formula & method & remark & Φ$_{m}$ of the separated electrode [eV] & rigid work of separation [J/m^2] \\
\hline
Al$_{3}$Ni/a-Al$_{2}$O$_{3}$ & r2SCAN & a learned potential made the glass & 4.161 & 1.516 \\